Task: estimate the GGA-PBE result for a freestanding sheet of AlBN2 (remark: doubtful: the cell and its end members may not have kept one structure).
Answer: alloy formation energy referenced to the corresponding BN and AlN sheets 287.0 meV per atom